DFT results

## SrLa₂Sn₂(100) slab (space group P4/mbm), film 13.5 angstroms in thickness
AM05 results
work function: 3.00 eV

## ordered Mg₀.₅Hg₀.₂₅Zn₀.₂₅S(100) slab (space group I4̄2m), film 5.7 angstroms in thickness
WC results
electron affinity: 3.36 eV

## ZrSnTe₄ (space group P2/m), ultrathin sheet, 1-layer
LDA results
work function: 5.43 eV

## Pb₅SnS₆ (space group C2/m), neutral interstitial Sn (Snᵢ), 36-site supercell
r²SCAN results
largest shift of a host atom: 1.384 Å

## PdNi₇Ge₂Si₆ (space group Pm), neutral missing Ni atom (V_Ni) (next to 4 Ni and 6 Si), 32-site supercell
vdW-DF2 results
density of states within about 0.4 eV of the Fermi level: 0.319 states/eV per atom

## Y₈CSe₃S₄ (space group R3̄m), neutral interstitial Y (Yᵢ), 32-site supercell
LDA results
density of states within about 0.4 eV of the Fermi level: 0.420 states/eV per atom

## TaRuPd₂ (space group P4/mmm), Zr atom occupying a Ta lattice site (Zr_Ta), substituted fraction x = 1/8
r²SCAN results
substitution energy: -0.81 eV

## ordered Sr₀.₇₅Ca₀.₂₅FeO₃ (space group Amm2)
GGA-PBEsol results
density of states within about 0.4 eV of the Fermi level: 0.265 states/eV per atom
spin polarisation near the Fermi level: -32.82 %
largest spin moment on one atom: 2.571 μB

## Sc₃Se₂S(100) slab (space group Immm), film 7.5 angstroms in thickness
r2SCAN+SOC results
surface energy: 0.98 J/m²

## Nb₂C (space group Pnma), Ge atom occupying a C lattice site (Ge_C), substituted fraction x = 1/8
r²SCAN results
lattice constant a: 11.15 Å
lattice constant b: 3.149 Å
lattice constant c: 5.014 Å
mean distance from the doped site to its 6 nearest neighbours: 2.424 Å
change in volume per atom: 4.267 %

## TaMoSe2Te2 (space group P3m1), neutral Mo vacancy (next to 3 Se and 3 Te), 36-atom cell, from the pure elements
SCAN+rVV10 results
remark: doubtful: it includes the strain energy of another functional's geometry
formation energy: 3.67 eV

## V₆RhCu (space group Pm3̄)
r2SCAN+rVV10 results
density of states within about 0.4 eV of the Fermi level: 0.985 states/eV per atom

## SrMnBi₂ (space group C2), neutral missing Mn atom (V_Mn) (site 2 of 2), 32-atom host supercell, chemical potentials taken from the elemental phases
MACE-MPA-0 (machine-learned potential) results
formation energy: -0.77 eV

## Li₃Ba₂TaN₄(001) slab (space group C2/c), film 9.6 angstroms in thickness
r²SCAN results
surface energy: 0.86 J/m²

## W₂RuPt (space group I4/mmm), neutral antisite Pt on the W sublattice (Pt_W), 32-atom host supercell, chemical potentials taken from the elemental phases
GGA-PBEsol results
formation energy: 0.11 eV

## RbK₄CuSb₂(101̄0) slab (space group R3̄m), film 8.5 angstroms in thickness
GGA-PBEsol results
work function: 2.44 eV

## rock-salt ZrC (space group Fm-3m)
HSE03 results
density of states within about 0.4 eV of the Fermi level: 0.117 states/eV per atom

## Nb₅Ru₆Pd(010) slab (space group Immm), film 10.1 angstroms in thickness
HSE06 results
work function: 3.89 eV

## InRhF₆ (space group R3̄)
DD-RSH-CAM results
theoretical widest gap near the Fermi level: 7.139 eV
theoretical gap between filled and empty levels: 7.139 eV

## Fe₂NiGa (space group I4/mmm)
r²SCAN results
density of states within about 0.4 eV of the Fermi level: 0.733 states/eV per atom
spin polarisation near the Fermi level: -55.10 %
largest spin moment on one atom: 2.621 μB

## In3Al5N8 (space group Cm), neutral N vacancy (site 5 of 8), 48-atom cell, from the pure elements
PET-OMat-S (machine-learned potential) results
formation energy: 1.25 eV

## La2PtAl3 (space group R-3m), Sn substituting for Al, 1 in 12
MACE-MPA-0 (machine-learned potential) results
substitution energy: -0.09 eV

## TiFeNiAl (space group F-43m), neutral Ti vacancy, 32-atom cell, from the pure elements
LDA results
remark: doubtful: it includes the strain energy of another functional's geometry
formation energy: 4.23 eV

## MoAl4 (space group I4/m), (101) surface, 12.4 Å film
r²SCAN results
mean distance to the nearest neighbour: 2.637 Å
distance between the film's outermost nuclei: 11.62 Å
shortest distance between two atoms: 2.580 Å